{"compound": "dried amorphous SiO2, with strained, exposed Si and 1.4 free OH per nm²", "system": "surface Si atom (bonded to 3 O, and to C of the adsorbate; 1.3 Å below the adsorbate-free surface's top heavy atom) beside reacted CO (inserted into a surface Si-O bond), coverage 0.69 per nm²", "method": "r²SCAN on r²SCAN+rVV10 geometries", "remark": "one small patch, and a learned potential made the glass; the surface is metastable, as it has a lower form; other products may be lower", "ground-state Bader charge of Si [e]": 3.10, "Q_Bader of Si (final state, incl. core-hole charge) [e]": 2.92}